DFT results

2H-tin(IV) sulfide (P-3m1, No. 164)
functional: r2SCAN+rVV10
compression modulus: 36 GPa
lab value: bulk modulus = 29 GPa (berndtite, single crystal, isothermal, linear P-V fit to 5 GPa, static compression)

MgCr3S4 (magnesium chromium sulfide) (C2/c, No. 15)
functional: r2SCAN
compression modulus: 74 GPa

intermetallic ZrTiMn4 (R3m, No. 160)
functional: r2SCAN
compression modulus: 73 GPa

Mg3ZnO4 (magnesium zinc oxide) (Pm-3m, No. 221)
functional: r2SCAN
compression modulus: 173 GPa

NiMn4O8 (nickel manganese oxide) (C2/m, No. 12)
functional: r2SCAN+U
compression modulus: 99 GPa

Li2MnRh2O5 (lithium manganese rhodium oxide) (P3m1, No. 156)
functional: r2SCAN+U
compression modulus: 129 GPa

Mn2TiWO6 (manganese titanium tungsten oxide) (P1, No. 1)
functional: r2SCAN+U
compression modulus: 166 GPa

Ba3Pb2(BO3)3Cl (C2221, No. 20)
functional: r2SCAN
compression modulus: 55 GPa

Al2WO6 (Pbcn)
functional: r2SCAN+U
compression modulus: 183 GPa

intermetallic Y3FeNi (C2/m, No. 12)
functional: r2SCAN
compression modulus: 54 GPa

Sr10Ni5O19 (strontium nickel oxide) (Immm, No. 71)
functional: r2SCAN
compression modulus: 122 GPa

TiCrB4 (titanium chromium boride) (R-3m, No. 166)
functional: r2SCAN
compression modulus: 248 GPa

YMnC2 (Pnma)
functional: r2SCAN
compression modulus: 157 GPa

CuTcO3 (copper technetium oxide) (Cc, No. 9)
functional: r2SCAN+U
compression modulus: 211 GPa

FeOsO4 (iron osmium oxide) (C2/m, No. 12)
functional: r2SCAN+U
compression modulus: 210 GPa

Al3O4(OH) (Cc, No. 9)
functional: r2SCAN
compression modulus: 152 GPa

BaY2Bi2O (barium yttrium bismuth oxide) (P4/mmm, No. 123)
functional: r2SCAN+rVV10
compression modulus: 51 GPa

In3Te4Br (Pna21, No. 33)
functional: r2SCAN+rVV10
compression modulus: 19 GPa

Rb8Cu3Pd9S16 (rubidium copper palladium sulfide) (P2/m, No. 10)
functional: r2SCAN+rVV10
compression modulus: 30 GPa

Al4TaNb3O16 (aluminum tantalum niobium oxide) (Pm, No. 6)
functional: r2SCAN
compression modulus: 195 GPa

Co2GeS4 (I-42m, No. 121)
functional: r2SCAN
compression modulus: 46 GPa

YMnAsTe (Pmmn)
functional: r2SCAN+rVV10
compression modulus: 64 GPa

Ni3Sn (P63/mmc)
functional: r2SCAN
compression modulus: 187 GPa

Li4CoFeS4 (lithium cobalt iron sulfide) (Pm, No. 6)
functional: r2SCAN
compression modulus: 30 GPa